We ran LDA on a GeKNO(100) slab in Pca2<sub>1</sub>, orthorhombic (11.5 Å film) and found that its theoretical smallest valence-to-conduction band gap at the same k-point is 2.228 eV.
We ran HSE06 on an AuBaSbSe<sub>3</sub>(010) slab in P2<sub>1</sub>/m, monoclinic (8.1 Å film) and found that its theoretical smallest valence-to-conduction band gap at the same k-point is 1.815 eV.